Calculated properties

Within HSE06, the point defect Zn_C in β-CSi (with the pure elements as reservoirs) (remark: not checked against measurements) is found to have a ΔHf (EF = E_VBM + Eg/2) of 6.93 eV, a ground-state defect charge for EF − EV = Eg/2 of 1 e, a ΔEf(q = +4) with the Fermi energy at the VBM of 3.76 eV, a ΔEf(q = +2) with the Fermi energy at the VBM of 4.88 eV, a ΔEf(q = +1) with the Fermi energy at the VBM of 5.82 eV and a ΔEf(q = 0) with the Fermi energy at the VBM of 7.62 eV.

Within PBE0-D3(BJ)//ωB97X-D3(BJ), the gas-phase dissociative electron attachment e⁻ + CF3CHFCHF2 → CHF2CHF + CF3⁻ (parent molecule: 1,1,1,2,3,3-hexafluoropropane) (remark: not checked against measurements) is found to have a thermochemical reaction threshold ΔE(0 K) of 2.29 eV.

Al(C2H5)3Cl* → Al(C2H5)2Cl* + C2H5* on the Al-terminated γ-TiAl (110) surface was studied in harmonic transition-state theory on r2SCAN+rVV10//rev-vdW-DF2 (remark: the same calculation in rev-vdW-DF2 missed its lab check on barriers; only an estimate, as no saddle converged; the slab's lower magnetic state isn't used), where its decadic logarithm of the forward rate coefficient in s⁻¹ at 200 °C equals 7.6, its decadic logarithm of the forward rate coefficient in s⁻¹ at 300 °C equals 8.6, its decadic logarithm of the forward rate coefficient in s⁻¹ at 400 °C equals 9.4 and its log10 of the backward rate constant in site⁻¹ s⁻¹ at 300 °C and unit coverages equals 4.1.

An ordered monolayer of the silanetriol C11H26O4Si (O-H* + R-Si(OH)3 → O-Si(OH)2R* + H2O, R = 11-hydroxyundecyl) on hydroxylated α-Al2O3(0001) (15.3 bridging OH/nm²) (5.11 molecules per nm², 1 per cell) was studied in r2SCAN+rVV10 on rev-vdW-DF2 geometries (remark: this kind of calculation missed its lab check; such changes were mostly too negative; the silanes aren't cross-linked), where its ΔWF upon coating (vacuum-level offset, band bending not included) equals 1.78 eV.

A Zn atom (in C2H5Zn; bonded to C, and to 3 N and Si of the surface) of reacted ZnEt2 (split into C2H5Zn (on N and Si) and C2H5 (on Si)) on bare (0001)-oriented β-Si3N4 surface (coverage 0.67 per nm²) was studied in HSE06 ΔSCF on r2SCAN+rVV10 geometries (remark: its lab check passed, but had no case like this; the surface is metastable, as it has a lower form; its calibration, in a metal, may not carry over; other products may be lower; less sure, as electrons probably drifted into a level that the hole pulls down), where its Zn 2p3/2 core-electron binding energy (CEBE) from the adsorbate-free substrate's vacuum level on a scale anchored to one measured line equals 1028.70 eV.

Within r2SCAN+rVV10, a cluster of 2 Rh atoms on the bare AlN(10-10) surface (lowest flat-lying form) is found to have a minimum intra-cluster Rh-Rh bond length of 2.46 Å, a shortest interatomic distance to N in the surface of 2.01 Å, a sum of the Bader charges of the cluster atoms of -0.58 e, a Hirshfeld net spin population N↑ − N↓ of the cluster of 0.0 μ_B and an E_adh (vs. isolated cluster at its as-adsorbed geometry, positive if bound) of 5.52 eV.

the gas-phase reaction Ti(CH3CH(CH3)O)4 → Ti(CH3CH(CH2)O)(CH3CH(CH3)O)2 + CH3CH(CH3)OH was studied in transition-state theory on PBE0-D3(BJ) with Lindemann falloff (remark: the same calculation in ωB97M-V missed its lab check on main-group rates; the saddle lies below the separated products), where its log10 of the rate constant in s⁻¹ at 300 °C in 100 Pa of N2 equals -5.7.

Within PBEsol on rescaled r2SCAN geometries, one chlorine atom captured by a single vacancy in Ru (P6_3/mmc) (Cl next to 9 Ru, including the vacancy's formation, Cl taken from Cl2 gas) (remark: not checked against measurements) is found to have a solution energy without ZPE correction of 3.42 eV and a ZPE-corrected solution energy (ZPE from r2SCAN) of 3.45 eV.

Within r2SCAN+rVV10, a short-circuited TaN(111)/Ga0.67Sc0.33N(0001)/TaN(111) capacitor with a wurtzite film and Ta-terminated electrodes (8 cation planes thick, ordered alloy with zigzag chains of the rarer cation, rock-salt TaN strained to fit the film, single domain, planes counted from the interface that the polarization points away from) (remark: not checked against measurements; the electrode is strained by up to 6.5%; an interface reacted) is found to have a local density of states at the Fermi energy in cation plane 7 of 0.048 per eV per cation and a local density of states at the Fermi energy in cation plane 8 of 0.16 per eV per cation.

The 9 O atoms (those within 4 Å of the defect) at interstitial H (charge -1; as H on metal; nearest metals In at 1.9 Å, In at 2.0 Å, Ga at 3.2 Å, Ga at 3.3 Å and Ga at 3.4 Å) in amorphous-phase InGaZnO4 was studied in r2SCAN (remark: not checked against measurements; a learned potential made the glass; usually not the lowest form at this charge; includes a lasting rearrangement of the glass; without the cell's charged background, about 0.2 eV higher per unit of positive charge), where its average initial-state O 1s core-level binding energy shift relative to the same atoms in the defect-free structure equals -0.11 eV.

Ge–O hydrolysis of SiGe oxide by liquid water (cluster model: Ge(OH)3-OSiH3) (3 further explicit waters, in pure water, associative path) was studied in ωB97M-V/SMD//B3LYP-D4 (remark: this method missed its lab check), where its electronic energy of the pre-reaction complex with respect to the separated reactants equals -41.0 kJ mol⁻¹, its electronic energy of the Ge–O bond-forming first transition state with respect to the separated reactants equals -28.2 kJ mol⁻¹, its electronic energy of INT1 (adduct) relative to the isolated reactants equals -39.0 kJ mol⁻¹, its electronic energy change from the isolated reactants to transition state 2 (2 transfers of hydrogen) equals -11.0 kJ mol⁻¹, its electronic energy of the addition intermediate Int2 relative to the separated-reactant asymptote equals -16.4 kJ mol⁻¹ and its E_elec(TS3, H transfer) − ΣE_elec(isolated reactants) equals -10.3 kJ mol⁻¹.

wurtzite GaN with Lu on 16.7% of the cation sites ((0001) film at -1% biaxial strain, one quasi-random Ga40Lu8N48 cell) was studied in r2SCAN+rVV10, where its volume per cation equals 23.84 Å³, its c/a lattice parameter ratio equals 1.630, its mean wurtzite internal parameter u equals 0.3777 and its (σxx + σyy)/2 with z along the plane normal, tensile positive equals -3.6 GPa.

The point defect Rh_Ge in zincblende GeSi was studied in DD-RSH-CAM (remark: less sure for a partly filled d or f shell; not converged with the cell's size), where its E(0/+1) - E_VBM equals 0.31 eV, its E_CBM - E(0/+1) equals 0.70 eV, its E(−1/0) - E_VBM equals 0.67 eV and its E_CBM - E(−1/0) equals 0.34 eV.

One CH4 molecule in vitreous SiO2 (at one cell's lowest site, centred 3 Å from the nearest atom of the undisturbed glass, closest contact H to O 2.44 Å, at rest) was studied in r2SCAN+rVV10 (remark: a learned potential made the glass), where its harmonic vibrational frequency of the guest's 7th highest mode with the glass atoms frozen equals 1320 cm^-1, its harmonic vibrational frequency of the guest's 8th highest mode with the glass atoms frozen equals 1320 cm^-1, its harmonic vibrational frequency of the guest's 9th highest mode with the glass atoms frozen equals 1310 cm^-1, its harmonic vibrational frequency of the guest's 10th highest mode with the glass atoms frozen equals 310 cm^-1, its harmonic vibrational frequency of the guest's 11th highest mode with the glass atoms frozen equals 190 cm^-1 and its harmonic vibrational frequency of the guest's 12th highest mode with the glass atoms frozen equals 180 cm^-1.

Within HSE06, the point defect Mg_Hf in monoclinic HfO2 (net spin 1 μB at charge -1 and 0 μB at charge -2) (remark: one charge is never the lowest (negative U); the host also self-traps holes; such energies were too low in their lab check) is found to have a vertical photoionisation energy for hole release from charge state -1 of 2.45 eV.

the step Si3H8* + Cl* → SiH3SiH2SiH2* + HCl* on NiSi2(111) with Si termination was studied in rev-vdW-DF2 (remark: not checked against measurements), where its energy change of the surface reaction, each species adsorbed on its own equals 0.67 eV.